{"compound": "HfZrO4", "space_group": "Pc", "system": "La on the Zr site neighboring Ga on the Hf site, polar orthorhombic phase, Hf and Zr in alternate (001) planes, charge -1, spin 1/2, about C1 symmetry, nucleus: Hf with 7 O at 2.02 to 2.31 Å, 2.12 Å from the atom with the most spin", "method": "HSE06", "remark": "this charge is never the stable one", "spin-up minus spin-down electron count in the atom's Voronoi cell [electrons]": -0.002, "atomic d spin population ρd (PAW sphere) [electrons]": -0.003}
{"compound": "the reaction 1/2 [NiCl2]2(g) + 5/2 SiH4(g) → NiSi2(s) + 1/2 SiCl4(g) + 5 H2(g)", "method": "ωB97M(2) with measured sublimation enthalpies and rev-vdW-DF2's formation energy of the solid", "remark": "the same calculation in ωB97M-V missed its lab check", "reaction enthalpy at 298 K [eV]": -3.35}
{"compound": "γ-InSe:Br (R3m) with 3.12% of Se replaced by Br (5.3 × 10^20 cm^-3)", "system": "bulk layered crystal, periodic array of neutral dopants, site beside 3 In (in its layer's upper half, along z), at the undoped r2SCAN+rVV10 lattice, site symmetry 3m, no spin-orbit coupling", "method": "HSE06 on r2SCAN+rVV10 geometries", "remark": "not checked against measurements; another form is close in energy, and other methods may prefer it", "free-electron-to-donor ratio n/ND": 1}
{"compound": "gaseous GeCl(OMe)", "system": "name: chloro(methoxo)germanium", "method": "G0W0@ωB97X-D3(BJ)//ωB97X-D3(BJ)", "remark": "not checked against measurements", "binding energy of occupied level 8, counted from the highest, with levels of like energy grouped [eV]": 22.6, "binding energy of occupied level 9, counted from the highest, with levels of like energy grouped [eV]": 24.5, "binding energy of occupied level 10, counted from the highest, with levels of like energy grouped [eV]": 31.0}
{"compound": "corundum (Al2O3)", "system": "Zn on the Al site neighboring C on the Al site, in its lowest form at each charge", "method": "HSE06", "remark": "the supercell may bias an open shell's anisotropy; not checked against measurements", "rate of change of the formation energy with equibiaxial tensile strain in (001), charge -1, Fermi level at the top of the valence band [meV/%]": -97, "dE_f/dε for uniaxial stress ∥ [100] (ε > 0 in tension, q = -1, EF = E_VBM, min. over orientations) [meV/%]": -42, "max. dE_f/dε over orientations (uniaxial stress ∥ [100], tensile ε > 0, q = -1, EF = E_VBM) [meV/%]": -19}
{"compound": "AlH(CH3)2F* → AlH(CH3)2* + F* on Al/Ru-terminated RuAl(110)", "method": "optB88-vdW//rev-vdW-DF2", "remark": "this method puts whole depositions too far uphill", "reaction energy relative to isolated adsorbed species, without coadsorbate interactions [eV]": 0.01}
{"compound": "(CH3)3CNH2* → CH3C(CH2)(CH3)NH2* + H* on Mo(110) already carrying 10.7 × 10¹⁴ F adatoms/cm²", "system": "1.12 nm² cell", "method": "harmonic transition-state theory on rev-vdW-DF2", "remark": "this method missed its lab check on clean surfaces' barriers; the layer has a lower arrangement that the search missed; the layer rearranges into a higher form than its reference, and a lower one may exist; any barrier to entering the layer is left out; may be too fast, as any rise to the separated fragments isn't counted", "log10 γ (reaction probability per gas-phase collision with the surface, no blocking by the layer, 300 °C)": 0.0}
{"compound": "melt-quenched amorphous InGaZnO4 (quench rate 270 K/ps)", "system": "O atom (of those within 4 Å) whose 1s level changes most at an O vacancy holding one H (charge -1; with two electrons trapped on metals)", "method": "HSE06 ΔSCF on r2SCAN geometries", "remark": "not checked against measurements; a learned potential made the glass; without the cell's charged background, about 0.2 eV higher per unit of positive charge; most sites may ionize in a larger cell; some sites aren't minima in HSE06; some sites include a lasting rearrangement of the glass; most sites are probably less stable than at charge +1", "mean O 1s core-level binding-energy shift over 26 sites (relative to the O mean in the defect-free film) [eV]": -0.31, "O 1s chemical shift with respect to the average O 1s binding energy in the defect-free film, lowest of 26 sites [eV]": -1.59, "O 1s BE shift vs. the defect-free film's O mean (highest of 26 sites) [eV]": 0.81, "mean core-level binding-energy shift ΔEB of O 1s (3 sites bonded to 1 Ga and 2 Zn, zero at the O average of the defect-free film) [eV]": -0.03, "mean core-level binding-energy shift ΔEB of O 1s (4 sites bonded to 1 In and 2 Ga, zero at the O average of the defect-free film) [eV]": -0.03}
{"compound": "loss of one O atom from adsorbed CH3CO to the Ir(100) surface, leaving CH3C* and O*", "method": "rev-vdW-DF2", "remark": "not checked against measurements", "reaction energy relative to isolated adsorbed species, without coadsorbate interactions [eV]": -0.10}
{"compound": "non-crystalline In–Ga–Zn oxide with [In]:[Ga]:[Zn] = 1:3:2", "system": "Ga atom (bonded to 4 O; 3.15 Å from the defect) at an O vacancy holding one H (charge +1; as H on metal; the missing O was bonded to 2 Ga and 1 Zn; nearest metals Ga at 1.8 Å, Zn at 2.0 Å, Ga at 2.8 Å, Zn at 3.3 Å and Ga at 3.5 Å)", "method": "LAK on r2SCAN geometries", "remark": "such values missed their lab check; a learned potential made the glass; includes a lasting rearrangement of the glass", "⁷¹Ga quadrupole coupling C_Q (eQV_zz/h) [MHz]": 13.6}
{"compound": "non-crystalline TiSi2O6", "system": "one H2O molecule, at one cell's bottleneck, in a ring of 5 Ti, 7 Si and 12 O atoms, centred 1.82 Å from the nearest atom of the undisturbed glass, closest contact H to O 2.02 Å, at the transition state", "method": "r2SCAN+rVV10", "remark": "a learned potential made the glass; one of the path's saddles is unconfirmed, so the barrier may be too low; a lower path may be missing", "guest harm. vib. freq. (highest, glass fixed) [cm^-1]": 3760, "2nd highest harmonic eigenfrequency of the guest with the glass immobilised [cm^-1]": 3660, "3rd highest harmonic frequency of the guest (host atoms fixed) [cm^-1]": 1570, "4th highest harmonic frequency of the guest (host atoms fixed) [cm^-1]": 590, "5th highest harmonic frequency of the guest (host atoms fixed) [cm^-1]": 530, "6th highest harmonic frequency of the guest (host atoms fixed) [cm^-1]": 420}
{"compound": "an extra Rh atom in amorphous silicon oxycarbide with 9% C and no H", "system": "charge 0, mean over cells", "method": "PBEsol on r2SCAN geometries", "remark": "not checked against measurements; the glass is a bond-switching model", "energy barrier to migrate 10 Å from the most stable site [eV]": 2.60}
{"compound": "hexagonal BN", "system": "B vacancy neighboring O on the N site, at the measured lattice, charge 0, spin 1, about C2v symmetry, nucleus: O with 2 B at 1.38 Å, part of the defect, 2.76 Å from the atom with the most spin", "method": "HSE06", "spin-up minus spin-down p occupation in the atom's PAW sphere [electrons]": 0.032}
{"compound": "uncovered (100) face of copper", "system": "C atom (bonded to O and Mo, and to 2 Cu of the surface; one of 2 alike) of intact adsorbed Mo(CO)6, coverage 0.99 per nm²", "method": "RPBE ΔSCF on r2SCAN+rVV10 geometries", "remark": "not checked against measurements; at best metastable, as a reacted form is lower", "C 1s core-level shift (work function of the adsorbate-free surface added) with respect to C bound to O and Mo in gaseous molybdenum hexacarbonyl [eV]": -3.37}
{"compound": "layered hexagonal (held flat) AlN with Li on 16.7% of the cation sites and P on 16.7% of the cation sites", "system": "stress-free, one quasi-random Al32Li8P8N48 cell", "method": "r2SCAN", "remark": "not checked against measurements", "total energy difference with respect to the wurtzite phase [meV per formula unit]": 221.2}
{"compound": "non-crystalline La2Si2O7", "system": "reaction Si-O + CH3OH → Si-OCH3 + H-O of one molecule with one Si-O bond, at one 1.63 Å bond picked for a low transition state and for a low product, with the attacked Si bonded to 4 O, and the leaving O to 1 Si and 2 La at angles of 100° and 130° to the bond", "method": "r2SCAN+rVV10", "remark": "this method missed its lab check on reaction energies; a learned potential made the glass; other bonds change too; the search is unsure in glasses with a metal; includes a lasting rearrangement of the glass", "reaction free energy ΔG (T = 25 °C, p = 1 bar for each gas) [eV]": -0.24, "reaction free energy ΔG (T = 400 °C, p = 1 bar for each gas) [eV]": 0.47, "reaction free energy ΔG (T = 900 °C, p = 1 bar for each gas) [eV]": 1.37}
{"compound": "the aqueous cleavage of the Si-Ge bond of SiF3-Ge(GeH3)3 (a cluster model of SiGe) by OH⁻", "system": "3 further explicit waters, etchant at 1 mol/L, associative path", "method": "B3LYP-D4/C-PCM", "remark": "this method missed its lab check; rough, as its top isn't a saddle; ωB97M-V's barriers for Ge and SiGe are far above those from measured etch rates", "Gibbs free energy increase at 25 °C between the two points that define the ωB97M-V barrier [kJ mol⁻¹]": 38.4}
{"compound": "amorphous indium zinc oxide with an atomic In:Zn ratio of 1:2", "system": "Zn atom (neighbours O at 1.98, 1.99, 2.17 and 2.20 Å; H at 1.67 Å; nearest metal Zn at 2.92 Å; 1.67 Å from the defect) at interstitial H (charge -1; as H on metal; nearest metals Zn at 1.7 Å, Zn at 2.0 Å, In at 2.0 Å, In at 2.8 Å and Zn at 3.3 Å)", "method": "HSE06 on r2SCAN geometries", "remark": "such values missed their lab check; a learned potential made the glass; it may ionize in a larger cell; usually not the lowest form at this charge", "C_Q(⁶⁷Zn) [MHz]": -20.9, "EFG asymmetry parameter η": 0.71}
{"compound": "the gas-phase ligand exchange NbI5 + SiH(CH3)3 → NbHI4 + SiI(CH3)3", "method": "PBE0-D3(BJ)//ωB97X-D3(BJ)", "remark": "not checked against measurements", "enthalpy barrier at 298 K with respect to the free reactants on the singlet potential energy surface [kJ mol⁻¹]": 20.9}
{"compound": "gaseous MoO2((CH3)3CNH)F", "method": "ωB97X-D3(BJ)", "total dipole moment [D]": 4.78}
{"compound": "Al(iPr-amd)(CH3)2 adsorbed on Co(0001)", "system": "iPr-amd: N,N'-diisopropylacetamidinate", "method": "detailed balance with unit sticking on r2SCAN+rVV10//rev-vdW-DF2", "remark": "the same calculation in rev-vdW-DF2 missed its lab check on binding energies; some starts fell apart, so it may be short-lived", "log₁₀ of the desorption rate coefficient in s⁻¹ at 200 °C": 5.0, "log₁₀ of the desorption rate coefficient in s⁻¹ at 300 °C": 7.4, "log₁₀ of the desorption rate coefficient in s⁻¹ at 400 °C": 9.0}
{"compound": "OH-terminated α-cristobalite SiO2(101) with 4.9 single Si-OH groups per nm²", "system": "band of the Hf-N stretch of N bonded to two C and Hf (mixed with the skeletal bend at N bonded to two C and Hf; symmetric N-C stretch of CH3 bonded to N; one mode per cell) at the reacting site before the step O-Hf(C5H5)(NMe2)(OH)* + H2O → O-Hf(C5H5)(OH)2* + HNMe2 (earlier: HfCp(NMe2)3 binds at O-H and loses NMe2 as HNMe2, then H2O replaces the grafted group's NMe2 with OH, releasing HNMe2), 1.6 nm² cell", "method": "rev-vdW-DF2", "average bond length for the stretching mode [Å]": 2.052}
{"compound": "ZrO2 + 9.38 at.% Ga + 9.38 at.% V (cation basis), orthorhombic Pbca, antipolar", "system": "stress-free, one quasi-random Zr26Ga3V3O64 cell", "method": "LDA", "remark": "not checked against measurements", "pseudocubic lattice parameter, shortest axis [Å]": 4.947, "middle pseudocubic lattice parameter [Å]": 5.012, "length of the longest pseudocubic cell edge [Å]": 5.167}
{"compound": "a-SiO2 with one OH per six Si and one extra Sn atom", "system": "charge +2, Fermi level at mid-gap, mean over cells' lowest sites", "method": "DD-PBE0 on r2SCAN geometries", "remark": "not checked against measurements; the glass is a bond-switching model", "solution energy relative to an isolated Sn atom [eV]": -1.96}